Simulation summary

GGA-PBEsol predicts that BaSrTi$_{2}$O$_{6}$ [No. 99] has an electron effective mass of 0.58 m_e.
GGA-PBE predicts that Hf3ZrO8 [Pmm2] (-1.2% biaxial strain in the (100) plane) has a longest distance from Zr to its first shell of neighbours of 2.091 Å and a strain normal to the (100) plane of 0.952 %.
WC predicts that B2 YZn [Pm-3m] has a density of states within about 0.2 eV of the Fermi level of 1.147 states/eV per atom, a mean Fermi velocity of 2.983 10⁵ m/s, a Drude plasma energy (mean over directions) of 4.143 eV and a resistivity times mean free path, ρλ (mean over directions) of 10.74 10⁻¹⁶ Ω m².
GGA-PBE gives NaCoO$_{2}$ [No. 59] (uniaxial [001] strain of +1%) a lattice constant a of 2.841 Å, a lattice constant b of 4.800 Å, a lattice constant c of 6.293 Å, a density of 4.408 g/cm³, a mean distance to the nearest neighbour of 2.001 Å and a shortest distance from Co to its first shell of neighbours of 1.885 Å.
PBE0@PBE predicts that WMoO$_{6}$ [No. 103] has a computed band gap of 3.12 eV.
bond-order (force field) gives Cd$_{2}$ZnTe$_{3}$ [No. 36] a volume of 31.7 Å³/atom.
GGA-PBE gives HfPbO$_{4}$ [No. 65] a density of 9.096 g/cm³, a mean distance to the nearest neighbour of 2.113 Å, a lattice constant a of 7.036 Å, a lattice constant b of 7.059 Å, a lattice constant c of 3.306 Å and a mean distance from the Pb site to its 6 nearest neighbours of 2.199 Å.
PET-OMat-S (machine-learned potential) predicts that NiCuAl$_{2}$ [No. 123] has a volume of 12.6 Å³/atom.
PBE+U gives CaGdPtSi$_{3}$ [No. 69] a formation energy of -0.88 eV/atom.
optB88-vdW predicts that Au$_{2}$In [No. 194] (remark: doubtful: it includes the strain energy of another functional's geometry) has a formation energy of -0.07 eV/atom.
MACE-MPA-0 (machine-learned potential) predicts that Fe$_{7}$Ni [No. 229] has a volume of 11.8 Å³/atom.
GFN1-xTB (tight binding) predicts that wurtzite AlAs [No. 186] (shear strain of +3% between the [0001] and [11$\bar{2}$0] directions) has an energy relative to the unstrained cell of 1.355 meV/atom and a shear stress of 0.667 GPa.